First-principles data

HSE06 run on monoclinic NaTeO2Cl (P21/m, No. 11) finished: calculated least direct gap = 4.81 eV, calculated band gap with spin-orbit coupling = 4.38 eV, density = 3.89 g/cm³, energy above competing phases = 27 meV/atom
G0W0 from r2SCAN (with r2SCAN's spin-orbit coupling added) run on tetragonal YOI (P4/nmm, No. 129) finished: calculated least direct gap by G0W0 with spin-orbit coupling = 5.31 eV, calculated excess of the least direct gap over the band gap by G0W0 with spin-orbit coupling = 0.14 eV
PET-OMat, harmonic (on a structure that the potential relaxed and DFT didn't) run on tetragonal Ca3La3Sb4 (P4/nmm, No. 129) finished: lowest optical phonon at Γ (negative if imaginary) by a learned potential = 17 cm⁻¹, highest phonon at Γ without the LO shift by a learned potential = 225 cm⁻¹, lowest phonon among the waves that double the cell (negative if imaginary) by a learned potential = 9 cm⁻¹, most imaginary phonon (negative, or 0 if there is none) by a learned potential = 0 cm⁻¹, top of the phonon spectrum by a learned potential = 240 cm⁻¹, mean phonon frequency by a learned potential = 109 cm⁻¹
an optimally tuned hybrid with spin-orbit coupling run on tetragonal Cs2SnO2F2 (I4/mmm, No. 139) finished: calculated band gap = 3.5 eV
PBE run on Li2AgBi (F-43m) finished: density = 6.85 g/cm³, energy above competing phases = 3 meV/atom, cohesive energy = 2.43 eV/atom, states at Fermi level = 0.061 per eV per atom
r²SCAN run on hexagonal SmPdCd (P-62m, No. 189) (remark: 4f moments left out) finished: magnetic moment = 0.0 μB per atom
HSE06 run on LiFeSi2O6 (C2/c) finished: largest atomic moment = 4.00 μB, magnetisation = 0.00 T
r2SCAN+rVV10 run on trigonal Ca3As2 (P-3m1, No. 164) finished: formation energy = -1.4 eV per atom
r²SCAN run on orthorhombic Ca2Pd2Ge (Fdd2, No. 43) finished: magnetic moment = 0.0 μB per atom
r²SCAN run on monoclinic LiAu2RhO4 (P2/m, No. 10) (remark: the magnetic order is undecided) finished: largest atomic moment = 0.49 μB, size of the spin polarisation at Fermi level = 1 %
PBE run on TiMnCo2Sb2 (I-42d) finished: largest atomic moment = 3.30 μB, magnetisation = 0.35 T, size of the spin polarisation at Fermi level = 100 %, lead of parallel spins over the best other order = 62 meV per magnetic atom
r²SCAN run on tetragonal SrCrAs (P4/nmm, No. 129) finished: largest atomic moment = 3.73 μB, magnetisation = 0.00 T, size of the spin polarisation at Fermi level = 0.0 %